At the LDA level, a nanosheet of S₄Se₂SnW₂ (space group Cm) (2 ML) (remark: doubtful) shows an E_vac − E_VBM of 5.72 eV.
According to HSE06, the (100) surface of Pd3S (space group Cmcm) (3.7 Å film) has a density of states N(E) averaged over approximately E_F ± 0.2 eV of 0.466 states/eV per atom.
At the r²SCAN+SOC level, a Zn substitutional on Ir in pyrite IrO₂ (site fraction 1/16) shows a substitution energy of -0.84 eV.
According to HSE06, a Ti substitutional on Ru in B2 AlRu (site fraction 1/16) has a density of states N(E) averaged over approximately E_F ± 0.4 eV of 0.471 states/eV per atom.
At the r2SCAN level, a Zr substitutional on Ti (site 1 of 2) in Al₃Ti (space group I4/mmm) (12.5% Zr-doped) shows a density of states N(E) averaged over approximately E_F ± 0.4 eV of 0.351 states/eV per atom.
According to r2SCAN, HfSi₄Ta₄Ti₃ (space group Amm2) has a mean atomic volume of 16.9 Å^3/atom.
At the r²SCAN+D3(BJ)+SOC level, a Na substitutional on Hf in HfSnZr (space group P31m) (site fraction 1/9) (remark: doubtful: it includes the strain energy of another functional's geometry) shows a substitution energy of 1.50 eV.
At the r²SCAN+D4 level, Sb₄SeTe₅ (space group P2/m) shows an E_f of -0.16 eV atom⁻¹.
At the HSE06 level, a Cd substitutional on In in InLa₃Mg₂ (space group C2/m) (site fraction 1/4) shows a density of states N(E) averaged over approximately E_F ± 0.4 eV of 0.812 states/eV per atom.
According to HSE06, InNi₃Se₂Sn (space group R3̄m) has a density of states N(E) averaged over approximately E_F ± 0.4 eV of 0.303 states/eV per atom.
At the PET-OMat-S+D3(BJ) (machine-learned potential) level, In2Al2BAs2P3 (space group Cm) shows an E_f of -0.21 eV atom⁻¹.
At the HSE06 level, Hf₃InZr₃ (space group P6₃/m) shows a density of states N(E) averaged over approximately E_F ± 0.4 eV of 0.696 states/eV per atom.
According to optPBE-vdW, Sb substituting for Cd in Cd2HgZnSe4 (space group Amm2) (1 in 8) has a theoretical widest band gap in the vicinity of the Fermi level of 0.478 eV and a theoretical gap between the highest occupied and lowest unoccupied levels of 0.000 eV.
According to PBEsol, AgCuS₄SnZn (space group P2₁) has a mixing enthalpy with respect to Pmc21 Cu₂ZnSnS₄ and Pmc21 Ag₂ZnSnS₄ of 0.471 meV per atom.
According to r2SCAN, a slab cut parallel to the (110) plane of HfNbSnTi (with a thickness of about 12 Å) has an E_vac − E_F of 4.44 eV.
According to HISS, a (100)-oriented GeIn₄S₃ surface (space group Pmmn) (13.9 Å thin film) (remark: doubtful: this k-mesh is coarse for a metal) has an E_vac − E_F of 3.82 eV.
According to PBEsol+D3(BJ), a sheet of Te2As2Se (space group R-3m) (1 layer) (remark: doubtful: it includes the strain energy of another functional's geometry) has an E_f of 0.06 eV atom⁻¹.
According to r2SCAN, Sc2ZrS3 (space group P63/mmc) has a density of states N(E) averaged over approximately E_F ± 0.4 eV of 0.440 states/eV per atom.
According to PET-OMat-S (machine-learned potential), a Br substitutional on Se (site 3 of 3) in Sc₅Se₅Te (space group P1̄) (site fraction 1/15) has a substitution energy of 0.62 eV.
At the MS2 level, Sc₃Sn₂Zn₄ (space group P6̄2m) shows a theoretical band-gap energy of 0.00 eV.
At the r2SCAN level, the (0001) surface of Fe4Co3 (space group R-3m) (5.7 Å film) shows a net magnetic moment μ of 2.43 μ_B/atom.
At the LDA level, Bi substituting for V (site 3 of 3) in Ba2V3O9 (space group P21) (1 in 6) shows a total magnetization of the cell of 0.000 μB and a largest local magnetic moment (spin contribution) of 0.000 μB.
According to MACE-MPA-0 (machine-learned potential), a neutral O interstitial in KAgCO3 (space group Pcca) (24-atom cell, from the pure elements) has a formation enthalpy of 1.10 eV.
At the r²SCAN+rVV10 level, the (100) surface of Fr2VOF5 (space group I4mm) (12.7 Å film) (remark: doubtful: it includes the strain energy of another functional's geometry) shows a specific surface energy of 0.20 J m⁻².